Computed values

Crystal; Space group; System; Theory; Remark; Result
silicon(IV) oxide; P41212, no. 92; α-cristobalite, uniaxial tension along [100], other stresses relaxed; r²SCAN; on a k-mesh that may miss the band edges; "computed bandgap under a tensile strain of 7.5% 6.12 eV; computed bandgap under a tensile strain of 8.8% 6.06 eV; computed bandgap under a tensile strain of 9.1% 6.04 eV; computed bandgap under a tensile strain of 9.4% 6.02 eV; computed bandgap under a tensile strain of 10% 5.98 eV; computed bandgap under a tensile strain of 12.5% 5.78 eV"
reaction CH3OH* → CH3* + OH* on Ir(211) precovered with 1.6 hfac per nm²; -; 1.82 nm² cell, hfac: hexafluoroacetylacetonate; rev-vdW-DF2; not checked against measurements; ΔEr (each adsorbed species calculated separately) -0.58 eV
wurtzite ZnO alloyed with Mn at 8.33% of the cation sites; -; σ = 0, Zn44Mn4O48 SQS (one configuration), lowest path found for P reversal of 48 f.u., no constraint on the path; HSE06 on r²SCAN+rVV10 geometries; "not checked against measurements; a structure has almost no gap, so the k-mesh may be too coarse"; polarization reversal barrier 54.3 meV per formula unit
Ru(Me-amd) adsorbed on Ru(10-15) precovered with 13.3 O per nm²; -; 1.35 nm² cell, Me-amd: N,N'-dimethylacetamidinate; rev-vdW-DF2; "this method missed its lab check on clean surfaces; the layer rearranges into a higher form than its reference, and a lower one may exist; the search may have missed a lower arrangement of the layer"; formation energy w.r.t. Ru(s) + CH4(g) + NH3(g) + H2(g) 4.26 eV